formula & symmetry & case & functional & average DOS within approximately ±0.4 eV of the Fermi level [states/eV per atom] \\
\hline
In2NP & P3m1 & neutral N vacancy, 36-atom cell & PBEsol & 0.172 \\